With r2SCAN+rVV10, we obtain for the (100) surface of La2BiN (P4/nmm) (ending in La2BiN over La2BiN) a tensile surface stress averaged over directions of 1.4 N/m.
Calculations on the (0001) facet of uranium palladium antimonide UPdSb (P6₃/mmc) (top layer half a layer of U, then PdSb) with DFT (r2SCAN) yield a tensile surface stress averaged over directions of -0.3 N/m.
With DFT (r2SCAN), we obtain for the (101) facet of calcium gold silicide CaAu₂Si₂ (I4/mmm) (top layer half a layer of Ca, then Au) a tensile surface stress averaged over directions of 0.8 N/m.
With DFT (r2SCAN), we obtain for the (100) surface of Al12Si (Im-3) (ending in 4 Al over Al4Si) a tensile surface stress averaged over directions of 1.4 N/m.
Calculations on the (100) surface of YScAl4 (F-43m) (ending in half a plane of Y over 2 Al) with DFT (r2SCAN) yield a tensile surface stress averaged over directions of 1.5 N/m.
Calculations on the (110) facet of L12 Fe₃Pt (Pm3̄m) (top layer half a layer of Fe, then FePt) with DFT (r2SCAN) yield a tensile surface stress averaged over directions of 1.4 N/m.
Calculations on the (112̄0) facet of rubidium cadmium bromide Rb₄CdBr₆ (R3̄c) (top layer 2 Rb, then 2 Br) with r2SCAN+rVV10 yield a tensile surface stress averaged over directions of 0.1 N/m.
Calculations on the (101̄1) facet of Rh-Pd-In compound Rh₃PdIn₄ (R3̄m) (top layer half a layer of Pd, then In) with DFT (r2SCAN) yield a tensile surface stress averaged over directions of 1.5 N/m.
Calculations on the (111) facet of Ti-Au-Ga compound Ti₆AuGa (Pm3̄) (top layer half a layer of Au, then 3 Ti) with DFT (r2SCAN) yield a tensile surface stress averaged over directions of 1.4 N/m.
Calculations on the (100) facet of Mn-Ir compound MnIr₅ (P2/m) (top layer half a layer of Mn, then Ir) with DFT (r2SCAN) yield a tensile surface stress averaged over directions of 2.8 N/m.
With DFT (r2SCAN), we obtain for the (010) facet of HfZr₂FeCu₂Al₃ (Amm2) (top layer Zr, then Cu) a tensile surface stress averaged over directions of 1.3 N/m.
Calculations on the (011) facet of Nb-Pd compound NbPd₂ (Immm) (top layer Pd, then Nb) with DFT (r2SCAN) yield a tensile surface stress averaged over directions of 3.3 N/m.
Calculations on the (100) facet of copper sulfide CuS₂ (Pa3̄) (top layer S, then Cu) with DFT (r2SCAN) yield a tensile surface stress averaged over directions of 2.0 N/m.
Calculations on the (101̄1) facet of Ni-Sn compound Ni₃Sn₄ (R3̄m) (top layer Sn, then Sn and Ni) with DFT (r2SCAN) yield a tensile surface stress averaged over directions of 0.6 N/m.
With r2SCAN+rVV10, we obtain for the (100) facet of La-Au-Bi compound LaAuBi₂ (P4/nmm) (top layer LaAuBi₂, then LaAuBi₂) a tensile surface stress averaged over directions of 0.0 N/m.
Calculations on the (311) facet of gadolinium copper oxide Gd₂CuO₄ (Cmce) (top layer half a layer of O, then 2 O and Gd₂O) with DFT (r2SCAN) yield a tensile surface stress averaged over directions of 1.8 N/m.